Simulation summary

KRbBrI [P4/mmm], iodine-site selenium, 1 of 8 replaced | r²SCAN | lattice parameter along the a axis 4.935 Å | length of lattice vector c 7.079 Å | mean dopant–neighbour distance over the 6 closest atoms 3.434 Å | ΔV$_{atom}$/V$_{atom}$ -1.024 %